La0.5Y0.5VO3 (P21/c), random alloy by r²SCAN+U → formation energy -3.3 eV per atom
TlUTe2Br (P21/m) by r²SCAN+rVV10 → sizes of spin moments (with spin-orbit coupling, U) 1.90 μB, net spin moment (with spin-orbit coupling) 1.90 μB per formula unit
C$_{14}$H$_{10}$N$_6$S$_4$Zn (No. 18), missing H atom, site 4c at 0.22 0.22 0.93 by r²SCAN+rVV10 with HSE06 band edges → zero phonon line (electron capture at charge 0) 1.49 eV, relaxation energy (electron capture at charge 0) 1.19 eV, mean phonon energy (electron capture at charge 0) 51 meV, classical barrier to nonradiative capture (electron capture at charge 0) 0.02 eV
Al$_4$BaO$_7$ (No. 62), N incorporated on the O sublattice, site 8d at 0.19 0.53 0.15, in the growth that favours it most by r²SCAN with HSE06 band edges → formation energy with Fermi level in mid gap 1.74 eV
M-type TaLuO$_4$, Ti incorporated on the Ta sublattice by r²SCAN with HSE06 band edges → emission width at 300 K (electron capture at charge 0) 0.67 eV
schafarzikite-type ZnSb$_2$O$_4$, antisite Zn on the Sb sublattice, in the growth that favours it most by r²SCAN with HSE06 band edges → formation energy with Fermi level at valence band top (charge +1) 1.86 eV, formation energy with Fermi level at valence band top (charge 0) 2.28 eV, formation energy with Fermi level at valence band top (charge -1) 3.33 eV
Re$_{0.25}$Hf$_{0.75}$ (No. 194), random substitutional alloy by r2SCAN (remark: The cell didn't keep the structure that is given, since the atoms of one kind of site moved 0.46 Å together, its atoms lie 0.47 Å (rms) from their sites and it was strained by 11%, so its values are those of a distorted form) → mixing energy -74.1 meV/atom, interaction parameter -0.395 eV per shared site, density 15.17 g/cm³, volume above Vegard's law -0.5 %
MgCu$_2$SiSeS$_3$ (No. 8), N incorporated on the S sublattice, site 2a at 0.89 0 0.73 by r²SCAN with HSE06 band edges (remark: further charges may be stable) → zero phonon line (electron capture at charge 0) 1.91 eV, relaxation energy (electron capture at charge 0) 0.19 eV, mean phonon energy (electron capture at charge 0) 43 meV, classical barrier to nonradiative capture (electron capture at charge 0) 3.88 eV, emission peak if radiative (electron capture at charge 0) 1.72 eV, emission width at 300 K (electron capture at charge 0) 0.26 eV
wurtz-stannite CdAg$_2$SiS$_4$, In incorporated on the Cd sublattice by HSE06 (remark: further charges may be stable) → transition level above valence band (+1/-1) 1.79 eV, transition level below conduction band (+1/-1) 0.41 eV
VCr2C2 (Cmcm), (010) surface, ending in half a plane of C over half a plane of C and 2 Cr by r2SCAN → tensile surface stress averaged over directions -1.0 N/m
Cr$_2$BiCaO$_8$ (No. 119) by r2SCAN → volume 14 Å³ per atom
ZnAgPS$_4$ (No. 33), (010)-oriented surface, ZnS-terminated, with S beneath by r2SCAN → outer atoms move out from slab middle (Zn) -0.99 Å, outer atoms move out from slab middle (S) -0.47 Å